First-principles data

When the fifth intermediate in the aqueous cleavage of the Si-N bond of Si(NH2)2F-NHSiH3 (a cluster model of silicon nitride) by water (helped by HF) (3 further explicit waters, etchant at 1 mol/L, associative path; at this point: adduct) is calculated with ωB97M-V/SMD//B3LYP-D4, the Wiberg bond order (WBO) of the silicon–nitrogen bond to the leaving group is 0.65, the intrinsic atomic orbital (IAO) charge on the Si center is 1.80 e and the q_IAO(leaving N) is -1.19 e.

We ran rev-vdW-DF2 on the reaction SiHBr* → SiH* + Br* on W(110) (remark: this method missed its lab check) and found that its energy barrier for the surface reaction from the adsorbed initial state is 0.25 eV.

When a T-phase (P42/nmc) HfO₂ (001) film with 2 layers of metal ions and vacuum on both sides (indexed on a 3.6 × 3.6 × 5.2 Å cell, bare, held to its symmetry) is calculated with HSE06 on r2SCAN+rVV10 geometries (remark: not checked against measurements), the energy of the uncleaved crystal above the bulk monoclinic phase (space group P21/c) is 154.7 meV per cation.

We ran LAK on BaPb₃ in R3̄m, #166 (r2SCAN structure) and found that its Sharvin conductance per unit area through the (0001) plane is 0.485 ×10¹⁵ S/m², its Sharvin conductance per unit area through the (101̄0) plane is 0.262 ×10¹⁵ S/m², its Sharvin conductance per unit area through the (112̄0) plane is 0.258 ×10¹⁵ S/m² and its Sharvin conductance per unit area through the (101̄1) plane is 0.272 ×10¹⁵ S/m².

When a free-standing (111) slab of polar orthorhombic (Pca21) ZrO₂ with 8 cation layers (polar axis c, with 1 × (F⁻ added on the positive face and O replaced by F on the negative face) per 46 Å² cell) is calculated with r2SCAN+rVV10 (remark: not checked against measurements; the k-mesh can miss a band edge), the E_vac − E_CBM(bulk) at the positive polar face is 3.03 eV and the EA (bulk band edge, negative polar face) is 2.73 eV.

When the reaction C2H5* → H* + C2H4(g) (β-hydride elimination; the group's β H atom goes to a surface Ga atom that is two bonds from its site) at the two atoms of one dimer (Ga-C2H5 and bare As) on otherwise clean GaAs(001)-c(4×4)α (the dimer is the middle one of its block, 1.28 nm² cell) is calculated with transition-state theory on HSE06-D3(BJ)//r2SCAN+rVV10 (remark: not checked against measurements; a lower path may exist; its electronic state is in doubt; the products lie above the transition state), the common logarithm of the reaction rate constant over the barrier (s⁻¹) at T = 400 °C is 0.6, the common logarithm of the reaction rate constant over the barrier (s⁻¹) at T = 550 °C is 2.9 and the common logarithm of the reaction rate constant over the barrier (s⁻¹) at T = 700 °C is 4.5.

We ran DD-PBE0 on the Cl_O defect in melt-quenched amorphous InGaZnO₄ (quench rate: 3 K/ps) (Fermi level at the conduction band minimum, against ½Cl2 and ½O2) (remark: a learned potential made the glass; not checked against measurements; some of its traps are shallow in r2SCAN, and may ionise in a larger cell) and found that its site-to-site standard deviation of the formation energy in charge state -1 is 0.65 eV.

When the gas-phase dissociative electron attachment e⁻ + Et2S2 → CH3CH2SS + C2H5⁻ (parent molecule: diethyl disulfide) is calculated with ωB97M-V//ωB97X-D3(BJ) (remark: not checked against measurements), the thermochemical threshold at 0 K is 2.72 eV.

When an O atom (bonded to 2 In and 2 Zn; 3.62 Å from the defect) at an O vacancy holding one H (charge +1; as H on metal; the missing O was bonded to 2 In, 1 Ga and 1 Zn; nearest metals In at 2.0 Å, In at 2.2 Å, Ga at 2.3 Å, Zn at 2.9 Å and Ga at 3.3 Å) in amorphous InGaZnO_x (In/Ga/Zn molar ratio 3/1/2) is calculated with r2SCAN (remark: not checked against measurements; a learned potential made the glass; without the cell's charged background, about 0.2 eV higher per unit of positive charge; with the core hole its sign may differ), the initial-state O 1s core-level binding energy shift relative to the O average in the defect-free film is 0.17 eV and the initial-state ΔBE(O 1s) vs. the same atom without the defect is -0.30 eV.

When Ti(N(CH3)2)Cp adsorbed on Si-terminated C54-TiSi2(111) is calculated with RPBE//rev-vdW-DF2 (remark: the same calculation in rev-vdW-DF2 missed its lab check), the ΔEf [Ti(s), CH₄(g), NH₃(g), H₂(g) reference] is 7.09 eV.

We ran B2GP-PLYP-D3(BJ)//ωB97X-D3(BJ) on gas-phase S⁺ formation via e⁻ + AsS → As + S⁺ + 2e⁻ (remark: not checked against measurements) and found that its thermochemical threshold at 0 K is 14.18 eV.

We ran optB88-vdW//rev-vdW-DF2 on HCO* → CO* + H* on the Si-terminated tetragonal MoSi₂(112) surface (remark: not checked against measurements) and found that its reaction energy at infinite separation of the adsorbed species is 0.13 eV.

When Fe in Im3̄m, #229 (in tension along [111], other stresses relaxed) is calculated with PBEsol, the lateral strain ε_lat parallel to [11̄0] at 1% axial extension is -0.3 %, the lateral strain ε_lat parallel to [11̄0] at 2.5% axial extension is -0.6 %, the lateral strain ε_lat parallel to [11̄0] at 5% axial extension is -1.2 %, the lateral strain ε_lat parallel to [11̄0] at 7.5% axial extension is -1.8 %, the lateral strain ε_lat parallel to [11̄0] at 10% axial extension is -2.3 % and the lateral strain ε_lat parallel to [11̄0] at 12.5% axial extension is -2.8 %.

We ran ωB97M-V//r2SCAN+rVV10 on the ligand transfer O* + Htfac → O-H* + tfac* (tfac = trifluoroacetylacetonate), which hands tfac to a top Si atom (originally bonded to 4 O) on a-SiO₂ carrying 1.4 free OH nm⁻² (1.45 nm² cell) (remark: not checked against measurements; one patch of a glass that a learned potential made; the site is in a strained three-membered ring; the surface is metastable, as it has a lower form) and found that its E_ads before reaction (negative = bound) is -0.65 eV and its reaction energy (from the separated reactants to the product, in the surface's lowest form found) is -1.53 eV.

When the gas-phase dissociation B(vinyl)3⁻ → B(vinyl)2 + C2H3⁻ is calculated with ωB97M-V//ωB97X-D3(BJ) (remark: not checked against measurements), the ΔE of dissociation at 0 K is 4.52 eV.

We ran r2SCAN on PBEsol geometries on the amorphous phase of Ti₅₄B₃₆N₁₀ (melt-quenched) (remark: some light atoms bonded to each other; a learned potential made the glass) and found that its total DOS per atom at the Fermi energy is 0.55 states/(eV atom).

We ran rev-vdW-DF2 on r2SCAN+rVV10 geometries on Cr single atom on a free-standing 1H-MoTe₂ monolayer with a single O-for-Te substitution in the top Te layer (remark: the same calculation in r2SCAN+rVV10 missed its lab check) and found that its maximum binding energy over all sites, relative to the free atom (positive = bound) is 2.01 eV, its relative energy of the permeation transition state (reference: isolated atom) is -0.42 eV, its energy change from an adatom on the pristine sheet to the most stable site is -0.91 eV and its transition-state energy for passing through the sheet, relative to an adatom on the pristine sheet is 0.68 eV.

When the tellurium–bismuth neutral-atom pair in isolation (lowest electronic state found, head-on collision, by centre-of-mass energy) is calculated with scalar-relativistic CCSD(T) (remark: not checked against measurements), the distance of closest approach r0 at E = 300 eV is 1.058 Å.

When gaseous InH(NEt2) (name: (diethylamido)hydridoindium) is calculated with ωB97X-D3(BJ), the In–H distance (center to ligand) is 1.764 Å, the r(In-N) is 2.037 Å and the H-In-N bond angle is 112 deg.

When the gas-phase dissociative electron attachment e⁻ + InF → In + F⁻ is calculated with r2SCAN-D4//ωB97X-D3(BJ) (remark: not checked against measurements), the thermochemical threshold at 0 K is 2.10 eV.

We ran rev-vdW-DF2 on c-CH₂CHCHCHCHCH/Mo(111) and found that its d(C_ads–Mo_surf), shortest is 2.27 Å, its d(H_ads–Mo_surf), shortest is 2.13 Å and its longest C-C bond length in the adsorbate is 1.52 Å.

We ran optB88-vdW//r2SCAN+rVV10 on HfI4 adsorbed on a full inhibitor layer of trimethoxy(propyl)silane (bound by Si(nPr)(OMe)3 → SiC6H15O3* + ½ H2; 1.9 per nm²), less one molecule per cell, on pristine Ru(0001) (1.57 nm² cell) (remark: not checked against measurements) and found that its adsorption energy for molecular (undissociated) adsorption, negative if favorable is -4.46 eV.

We ran ωB97M-V with measured sublimation enthalpies and rev-vdW-DF2's formation energy of the solid on the reaction Cu(acac)2(g) + 4 Al(C2H5)3(g) → CuAl2(s) + 2 Al(C2H5)2(acac)(g) + 8 C2H4(g) + 4 H2(g) (acac: acetylacetonate) (remark: this method missed its lab check) and found that its ΔH_rxn(298 K) is 1.01 eV.

We ran r2SCAN on a Ga atom (bonded to 5 O; 3.51 Å from the defect) at an O vacancy holding one H (charge +1; as H on metal; the missing O was bonded to 1 In and 2 Ga; nearest metals Ga at 1.8 Å, In at 1.9 Å, Ga at 2.2 Å, Ga at 3.6 Å and Ga at 3.7 Å) in amorphous InGaZnO_x (In/Ga/Zn molar ratio 1/2/1) (remark: such values missed their lab check; a learned potential made the glass; includes a lasting rearrangement of the glass) and found that its ⁷¹Ga quadrupole coupling constant (C_Q) is -29.2 MHz and its ηQ is 0.41.

We ran HSE06 (partly with r2SCAN force constants) + T-matrix and Boltzmann transport on the point defect Znᵢ in AlAs (charge +2, no free-carrier scattering, 1e20 defects/cm³, 300 K, relaxation-time approximation) (remark: the same calculation in r2SCAN missed its lab check on dopants that give free carriers; the defect's scattering is probably a little low) and found that its frequency below which phonons carry 50% of the heat is 1.5 THz and its phonon mean free path (MFP) at which cumulative κ reaches 50% of the total is 440 nm.

When a C atom (bonded to 4 C) of intact adsorbed dicobalt hexacarbonyl tert-butylacetylene on Ir(111) surface with a 1/4 ML (2×2) oxygen overlayer in fcc hollow sites (coverage 0.98 per nm²) is calculated with r2SCAN ΔSCF on r2SCAN+rVV10 geometries (remark: not checked against measurements; at best metastable, as a reacted form is lower), the core-level C 1s binding-energy shift (relative to C bonded to 4 C in gaseous CCTBA, after adding the adsorbate-free surface's work function) is -0.46 eV, the initial-state part of the C 1s shift (relative to C bonded to 4 C in gaseous CCTBA, after adding the adsorbate-free surface's work function) is 0.96 eV and the final-state (screening) part of the C 1s shift (relative to C bonded to 4 C in gaseous CCTBA, after adding the adsorbate-free surface's work function) is -1.42 eV.

When the (V_O + Hᵢ) complex in Cu₂O in Pn3̄m, #224 (charge +1, D2d but nearly Td symmetry, local vibrational mode: the 2nd highest of 2) is calculated with r2SCAN (remark: the H fills the vacancy), the harmonic frequency shift on replacing the defect's hydrogen with deuterium is -355.9 cm-1 and the harmonic isotopic frequency ratio ω_H/ωD (D substituted for the H atom of the defect) is 1.403.

When polar orthorhombic (Pca21) Hf0.5Zr0.5O2 with Si on 6.25% of the cation sites ((001) film at -2% biaxial strain, one quasi-random Hf15Zr15Si2O64 cell, uniform polarization reversal with the polar and spacer layers swapping roles) is calculated with PBEsol (remark: the same calculation in r2SCAN+rVV10 missed its lab check; real films switch at far lower fields), the forward-switching intrinsic Ec, from the steepest gradient of the energy–polarization path is 8.9 MV/cm and the Ec,int from the path's maximum slope, backward direction is 8.8 MV/cm.

When gaseous MoSCl4 (name: tetrachlorosulfidomolybdenum) is calculated with B2GP-PLYP-D3(BJ)//ωB97X-D3(BJ) (remark: not checked against measurements; spin-contaminated), the IP_vert is 10.71 eV.

We ran transition-state theory on HSE06-D3(BJ)//r2SCAN+rVV10 on the reaction O-[C4H12NSi]* + MoCp2H2 → O-MoH(C5H5)2* + [C4H12NSi]H (MoCp2H2 = bis(cyclopentadienyl)dihydridomolybdenum) at a full inhibitor layer of bis(dimethylamino)dimethylsilane (bound by SiMe2(NMe2)2 + H* → SiC4H12N* + C2H7N; 1.8 per nm²) on non-crystalline Al₂O₃ with 7.2 surface OH groups per square nanometer (1.11 nm² cell, gas at 10 Pa) (remark: not checked against measurements; from a constrained structure, not a true saddle; one patch of a glass that a learned potential made; the separated products may be too high; the slab has a lower form; the true top may be higher; with estimated vibrations) and found that its log10 of the net rate per site in s⁻¹ at 150 °C, ignoring competing reactions is -28.9, its log10 of the net rate per site in s⁻¹ at 250 °C, ignoring competing reactions is -23.5 and its log10 of the net rate per site in s⁻¹ at 350 °C, ignoring competing reactions is -19.8.

We ran ωB97M-V/SMD//B3LYP-D4 on the wet chemical oxidation of the Ga-P bond in GaP (cluster model Ga(OH)₂(H₂O)-PH₂) by HO₂⁻ in water (3 further explicit waters, etchant at 1 mol/L, an alternative to the lowest path found, multistep oxidation) (remark: this method missed its lab check; probably too high, as this functional overestimates saddles with a long O-O bond; the metal has fewer neighbors than in many solids, so may react far more easily than its film; the metal may hold too few waters; ωB97M-V's barriers on metals are below measured ones) and found that its overall free-energy barrier ΔG‡ (25 °C, largest climb from the reactants or any earlier minimum) is 107.3 kJ/mol.

When the reaction CH2CHCH* → CH2CCH* + H* on Cu(111) is calculated with harmonic transition-state theory on r2SCAN+rVV10//rev-vdW-DF2 (remark: the same calculation in rev-vdW-DF2 missed its lab check on barriers), the log10 k_fwd (s⁻¹) at 200 °C is 1.6, the log10 k_fwd (s⁻¹) at 300 °C is 3.7, the log10 k_fwd (s⁻¹) at 400 °C is 5.2 and the log10 of the reverse rate constant in s⁻¹ at 300 °C, per site at unit coverages is 4.6.